According to r2SCAN+rVV10, amorphous Hf0.59Ti0.24Ta0.17O2.08 (remark: a learned potential made the glass; this method failed its lab check; its conductivities tend to be low) has a Allen-Feldman thermal conductivity (600 K) of 1.01 W/(m K).

According to r2SCAN+rVV10, amorphous Sn0.8Ga0.2O1.9 (remark: a learned potential made the glass; this method failed its lab check; its conductivities tend to be low) has a Allen-Feldman thermal conductivity (600 K) of 0.981 W/(m K).

According to r2SCAN+rVV10, amorphous hafnium silicon oxynitride (Hf0.85Si0.15O0.8N0.8) (remark: a learned potential made the glass; this method failed its lab check; its conductivities tend to be low) has a Allen-Feldman thermal conductivity (100 K) of 0.381 W/(m K), a Allen-Feldman thermal conductivity (150 K) of 0.515 W/(m K), a Allen-Feldman thermal conductivity (200 K) of 0.621 W/(m K), a Allen-Feldman thermal conductivity (250 K) of 0.701 W/(m K), a Allen-Feldman thermal conductivity (400 K) of 0.837 W/(m K) and a Allen-Feldman thermal conductivity (500 K) of 0.881 W/(m K).

At the r2SCAN+rVV10 level, amorphous Si0.42Te0.31Ge0.27 (remark: a learned potential made the glass; this method failed its lab check; its conductivities tend to be low) shows a Allen-Feldman thermal conductivity (600 K) of 0.193 W/(m K).